Calculated properties

YFe₃Si₂(21-31) in P6/mmm, hexagonal
functional: r2SCAN
E_surf: 1.98 J m⁻²

KBa₃Sn₂TaO₁₀ in I4mm, tetragonal
functional: r2SCAN
ΔEf: -2.65 eV atom⁻¹

LaInSb in P4/nmm, tetragonal, spin-paired calculation
functional: r²SCAN+rVV10
theoretical density: 6.65 g cm⁻³
E_coh per atom: 4.19 eV atom⁻¹
density of states at the Fermi level: 0.314 per eV per atom

CdZnSi₂As₄ in I-4, tetragonal
functional: HSE06
calculated minimum direct energy gap: 1.70 eV
calculated band gap in the presence of spin-orbit coupling: 1.62 eV

GdAg₉Au₁₇ in Cm, monoclinic
functional: r2SCAN
ΔEf: -0.14 eV atom⁻¹

InCl (indium(I) chloride) in Cmcm, orthorhombic
functional: r2SCAN
net spin moment: 0.00 Bohr magnetons per atom

MgIrO₄ in P2₁/c, monoclinic
functional: r2SCAN
theoretical density: 7.18 g cm⁻³
energy above the convex hull of competing phases: 53 meV/atom
E_coh per atom: 4.82 eV atom⁻¹
density of states at the Fermi level: 0.10 per eV per atom

Zr₂Ni₂Sn(211) in P4/mbm, tetragonal, spin-paired calculation
functional: r2SCAN
E_surf: 1.75 J m⁻²